Computed values

At the HSE06 + spin-orbit coupling level, mobile electrons in 6H-ZnS shows a Seebeck coefficient S at T = 900 K and doping concentration 1e+18 cm⁻³ of -434 μV K⁻¹ and a Seebeck coefficient S at T = 900 K and doping concentration 1e+19 cm⁻³ of -242 μV K⁻¹.
According to HSE06 + spin-orbit coupling, valence-band holes in ZnSiO3 (Ibam, orthorhombic) (remark: The holes are so heavy that they may hop rather than move in bands, which the calculation assumes) has a Seebeck coefficient S at T = 900 K and doping concentration 1e+18 cm⁻³ of 921 μV K⁻¹, a Seebeck coefficient S at T = 900 K and doping concentration 1e+19 cm⁻³ of 723 μV K⁻¹, a Seebeck coefficient S at T = 900 K and doping concentration 1e+20 cm⁻³ of 524 μV K⁻¹ and a Seebeck coefficient S at T = 900 K and doping concentration 1e+21 cm⁻³ of 327 μV K⁻¹.